r²SCAN predicts that neutral antisite Sr on the La sublattice (site 1 of 2) in Sr<sub>3</sub>La<sub>3</sub>Si<sub>4</sub> (space group C2) (30-atom cell, μ<sub>i</sub> = μ<sub>i</sub>(pure element)) has a defect formation energy of 0.78 eV.
r²SCAN predicts that neutral antisite In on the Na sublattice in NaCd<sub>2</sub>InS<sub>4</sub> (space group I-42m) (supercell of 32 atoms) has an average outward displacement of the defect's nearest neighbors of 0.162 Å and a largest atomic shift in the host crystal of 0.174 Å.
GGA-PBEsol gives the K2NiF4-type Sr<sub>2</sub>RuO<sub>4</sub> (0 0 1) surface (film thickness 12.7 Å) a specific surface energy of 0.74 J/m².
MACE-MPA-0 (machine-learned potential) gives Cu<sub>4</sub>CdSn<sub>3</sub>Bi<sub>4</sub> (space group P-43m) a cell volume per atom of 24.7 Å3/atom.